Calculated properties

Formula & Symmetry & System & Theory & Result \\
\hline
KLi2BO3 & Pnma & (010) surface, ending in Li over O & DFT (r2SCAN) & change in distance of the outermost Li atoms from the slab midplane on relaxation -0.26 Å \\
tetragonal Y$_2$Sc$_4$Ge$_3$O$_2$ (001) surface & #139 & top layer Y, then Ge & DFT (r2SCAN) & change in distance of the outermost Y atoms from the slab midplane on relaxation -0.09 Å \\
β-BaZn$_2$As$_2$ (103) surface & - & top layer Zn, then As & DFT (r2SCAN) & change in distance of the outermost Zn atoms from the slab midplane on relaxation -0.28 Å \\
triclinic Mg$_4$TiN$_4$ (10$\bar{1}$) surface & #2 & top layer Mg, then N, Mg, N, Mg and MgN & DFT (r2SCAN) & change in distance of the outermost Mg atoms from the slab midplane on relaxation -0.16 Å \\
Y3GaO6 & Cmc21 & (110) surface, ending in O over Y & DFT (r2SCAN) & change in distance of the outermost O atoms from the slab midplane on relaxation -0.20 Å \\
cubic LiBa$_2$OsO$_6$ (100) surface & #225 & top layer half a plane of Ba, then O & DFT (r2SCAN) & change in distance of the outermost Ba atoms from the slab midplane on relaxation -0.33 Å \\
monoclinic SrLaI$_4$ (110) surface & #15 & top layer SrI, then I & r2SCAN+rVV10 & change in distance of the outermost Sr atoms from the slab midplane on relaxation -0.56 Å; change in distance of the outermost I atoms from the slab midplane on relaxation 0.08 Å \\
Rb3BiSe3 & P213 & (100) surface, ending in Se over Rb & r2SCAN+rVV10 & change in distance of the outermost Se atoms from the slab midplane on relaxation 0.00 Å \\
monoclinic Y$_5$Ir$_2$O$_{12}$ (001) surface & #12 & top layer half a plane of Ir, then 2 O & DFT (r2SCAN) & change in distance of the outermost Ir atoms from the slab midplane on relaxation -0.86 Å \\
Zr3Ti2Ga3 & P63/mcm & (10-11) surface, ending in half a plane of Zr over TiGa, ZrGa, TiGa and 2 Zr & DFT (r2SCAN) & change in distance of the outermost Zr atoms from the slab midplane on relaxation -0.34 Å \\
Ba4GeSiS8 & Pmc21 & (110) surface, ending in 2 S (out of Ba2GeSiS4) over Ba2GeSiS2 (out of Ba2GeSiS4) and 3 S & r2SCAN+rVV10 & change in distance of the outermost S atoms from the slab midplane on relaxation -0.02 Å \\
Ba3S4I2 & C2/c & (110) surface, ending in I over S & r2SCAN+rVV10 & change in distance of the outermost I atoms from the slab midplane on relaxation 0.02 Å \\